| formula | symmetry | system | theory | average DOS within approximately ±0.4 eV of the Fermi level [states/eV per atom] |
|---|---|---|---|---|
| tetragonal Cu3AsS4 | - | Rh replacing As (RhAs), 1 in 4 | r²SCAN | 0.239 |
| Ti2Ag3Al3 | Pmmm | - | PBEsol | 0.707 |